First-principles data

formula, space group, method, ρ × λ (worst axis) [×10⁻¹⁶ Ω m²]
SrNi4C, #191, r2SCAN, 32.6
Y5SiBi4, #87, r2SCAN+rVV10, 37.1